DFT results

## Sr₂CaTi₂O₇ in #107, [001]–[110] shear strain: +1.5%
PBE results
remark: doubtful: the cells may differ in a second way, such as a distortion that only some of them made, so their differences needn't come from the stated change
CBM effective mass: 0.65 m₀

## LiVF₃ in #194
PBEsol results
remark: not the ground state
theoretical density: 2.361 g cm⁻³
mean nearest-neighbour distance: 1.851 angstrom
a: 5.674 angstrom
c-axis lattice parameter: 5.795 angstrom
average V-site bond length (6 nearest neighbors): 2.070 angstrom

## Sn₂GeSi₃N₈ in #6
PET-OMat-S (machine-learned potential) results
K_0: 135 GPa

## SrGeO3 in R32, at 15 GPa
LDA results
direction-averaged hole mass m_h (harmonic mean): 2.027 m₀

## RuCo3GeSi3 in R3, at 7.5 GPa
PBEsol results
magnetic moment: 0.10 μB per atom

## RuNi₃Ge₃Si in #6
PBE results
average DOS within approximately ±0.2 eV of the Fermi level: 0.293 states/eV per atom

## ZrTiSiGe in #25, -3% uniaxial strain parallel to [100]
PET-OMat-S (machine-learned potential) results
average volume per atom: 17.2 Å^3/atom

## InAlO₃ in #155, R32 ordering, 12% unlike pairs
r²SCAN results
remark: doubtful: it includes the strain energy of another functional's geometry
energy measured from that of the R32 ordering with an unlike-pair fraction of 75%: 8.339 meV/atom